Crystal & Case & Functional & Remark & E$_{vac}$ − E$_{CBM}$ [eV] \\
\hline
platinum diselenide & ultrathin sheet, +2.4% equibiaxial in-plane strain & DFT-PBE & - & 4.47 \\
InB2N3 & sheet, +0.75% uniaxial strain in its plane, at right angles to a shortest lattice vector & LAK & - & 1.79 \\
WSSe & ultrathin sheet, +0.5% equibiaxial in-plane strain & DFT-PBEsol & - & 3.73 \\
SnGeSe2 & sheet & DFT-PBEsol & doubtful & 3.74 \\
Bi5SbS9 & sheet, +2% biaxial strain in its plane & LAK & - & 5.26 \\
zirconium tin platinum selenide ZrSn$_{2}$PtSe$_{8}$ & ultrathin sheet, +0.75% equibiaxial in-plane strain & DFT-PBEsol & - & 5.51 \\
PtZrTiS6 & sheet, +0.75% biaxial strain in its plane & DFT-HSE06 & - & 5.03 \\
GaTlSSe & ultrathin sheet & HSEsol & doubtful & 4.94 \\
ZrSSe & ultrathin sheet, fixed SnSSe cell & DFT-PBE & - & 5.30 \\
silicon diselenide & ultrathin sheet & PBE+rVV10L & - & 5.23 \\
ordered GaSe$_{0.5}$S$_{0.5}$ & ultrathin sheet, -1% equibiaxial in-plane strain & DFT-PBE & doubtful & 3.93 \\
boron phosphide & ultrathin sheet & DFT-PBEsol & - & 4.30 \\
SnPtSe4 & sheet, +0.75% biaxial strain in its plane & optB88-vdW & - & 4.86 \\
SnO2 & sheet, +2% uniaxial strain in its plane, at right angles to a shortest lattice vector & vdW-DF2 & - & 6.83 \\
HfZrSiGeTe8 & sheet, -1% uniaxial strain along a shortest lattice vector & DFT-PBE & doubtful & 3.99 \\
lead indium telluride PbIn$_{2}$Te$_{4}$ & ultrathin sheet & DFT-HSE06 & - & 5.20 \\
molybdenum ditelluride & ultrathin sheet, +1.5% equibiaxial in-plane strain & DFT-HSE06 & - & 3.87 \\
ordered Si$_{0.5}$Ge$_{0.5}$SSe & ultrathin sheet & revPBE & - & 5.73 \\
tin(IV) sulfide & ultrathin sheet, +1.5% equibiaxial in-plane strain & DFT (LDA) & - & 5.48 \\
BiSbSeTe$_{2}$ & ultrathin sheet & HSE06@PBE & doubtful & 4.36 \\
molybdenum disulphide & ultrathin sheet, -1% uniaxial strain along the shortest lattice vector & DFT-r2SCAN & - & 4.30 \\
NiO8Cl2 & sheet, +0.5% biaxial strain in its plane & DFT-PBEsol & - & 6.30 \\
Bi2Te2S & sheet, +2% biaxial strain in its plane & DFT-PBE & - & 4.82 \\
WMoS4 & sheet, +1.5% uniaxial strain along a shortest lattice vector, other dimensions held & DFT-PBEsol & - & 4.16 \\
ordered MoSe$_{0.5}$S$_{1.5}$ & ultrathin sheet, -0.8% equibiaxial in-plane strain & PW91 & - & 4.12 \\
SnPtS2Se2 & sheet, +1.2% biaxial strain in its plane & HSEsol & doubtful & 4.89 \\
hafnium diselenide & ultrathin sheet & PBE0@PBE & - & 4.31 \\
antimony sulfide & ultrathin sheet, +1.6% uniaxial strain along the shortest lattice vector & BLYP & - & 5.01 \\
ordered GaTe$_{0.5}$Se$_{0.5}$ & ultrathin sheet, uniaxial ΔL/L$_{0}$ = -1% along the in-plane direction orthogonal to a shortest lattice vector & HSE06@PBE & doubtful & 3.86 \\
CdH$_{2}$O$_{2}$ & ultrathin sheet & DFT (LDA) & - & 2.05 \\
gallium(II) telluride & ultrathin sheet & HSE06@PBE & - & 3.47 \\
lead(II) selenide & ultrathin sheet, fixed SnSe cell & DFT-PBEsol & - & 3.15 \\